Computed values

Calculations on SrLa2Zn in P4mm with r²SCAN yield a resistivity times mean free path along worst axis of 37.0 ×10⁻¹⁶ Ω m². With r2SCAN+U, we obtain for triclinic Ag₃Mn(PO₄)₂ in P-1, No. 2 an energy of formation of -1.75 eV/atom. Calculations on monoclinic La₂Cu₂In₃ in C2/m, No. 12 with r²SCAN yield an electrons per atom (filled shells, In 5s) of 1.1, a band centre from the Fermi level (filled shells, In 5s) of -5.76 eV, an electrons per atom (filled shells, In 5p) of 2.2 and a band centre from the Fermi level (filled shells, In 5p) of -2.58 eV. Calculations on tetragonal Nb₁₄MoSn in P4/mmm, No. 123 with r²SCAN yield a resistivity times mean free path along worst axis of 8.37 ×10⁻¹⁶ Ω m².